Q: What does a mean-field microkinetic model on r²SCAN+rVV10//rev-vdW-DF2 (worse than guessing on published processes) give for thermal atomic layer deposition of TiN from Ti(CH3)Cl3, followed by H2 and then NH3, on the mixed N/Ti-terminated TiN(100) surface (doses: 10 Pa for 2 s then 100 Pa for 10 s then 100 Pa for 10 s, with 5 s purges) (remark: this model missed its lab check; the model lacks some of a nitride's states, so a lack of growth may be false; growth from the precursor alone may be false; the model has no sink for the precursor's carbon, so any that stays limits growth; no growth of TiN; that may be false, as this functional puts deposition too far uphill)?
A: The net growth per cycle (GPC) of N at 400 °C is 0.0087 atoms/nm² and the net growth per cycle (GPC) of Ti at 400 °C is 0.0087 atoms/nm².